Calculated properties

[r2SCAN meta-GGA] VOs (Pm-3m): calculated band gap with SOC = 0.00 eV
[r2SCAN meta-GGA] AsBiNi2 (Pbcm): D(E_F) = 0.58 per eV per atom
[r2SCAN meta-GGA] GaYZn (P-6m2): D(E_F) = 0.56 per eV per atom
[HSE06 hybrid DFT] F4RaSn (P4/nmm): calculated VBM–CBM gap = 4.45 eV
[r2SCAN meta-GGA] P2SeY3 (P-3m1): G = 60.0 GPa, tensile modulus = 146 GPa, ν = 0.22, theoretical density = 4.84 g/cm^3, inverse volume compressibility = 86.8 GPa, Ranganathan–Ostoja-Starzewski anisotropy index = 0.45
[r2SCAN meta-GGA] SrPt2InSn (P21/m): average Bader volume of Sr = 19.3 Å3, average Bader volume of Pt = 27.7 Å3, average Bader volume of In = 20.3 Å3, average Bader volume of Sn = 21.9 Å3
[r2SCAN meta-GGA] Al5Ru (P-62m): Fermi-level DOS projected onto Ru 4d orbitals (per eV per Ru atom) = 0.65, Fermi-level DOS projected onto Al 3p orbitals (per eV per Al atom) = 0.19
[r2SCAN+U+rVV10] Br3RbTi (P-1): maximum sphere-projected spin moment = 1.57 Bohr magnetons
[r2SCAN+rVV10] BrClNi2Se2 (Pmm2): Fermi-level DOS projected onto Ni 3d orbitals (per eV per Ni atom) = 0.38, Fermi-level DOS projected onto Se 4p orbitals (per eV per Se atom) = 0.48, Fermi-level DOS projected onto Br 4p orbitals (per eV per Br atom) = 0.17, Fermi-level DOS projected onto Cl 3p orbitals (per eV per Cl atom) = 0.15
[r2SCAN+rVV10] C10H8Cl2CuN2 (P-1): effective mass of electrons = 11.00 mₑ
[r2SCAN meta-GGA] La2MgAg (P4/mmm): calculated VBM–CBM gap = 0.00 eV
[r2SCAN meta-GGA] O3-CrLiO2: average spin moment m_s per Cr site including the moments it induces = 2.9 Bohr magnetons